Mg2Au (P6222)
functional: r²SCAN
density: 7.34 g/cc
energy above the convex hull of competing phases: 105 meV/atom
E<sub>coh</sub>: 2.69 eV per atom
D(E<sub>F</sub>): 0.28 per eV per atom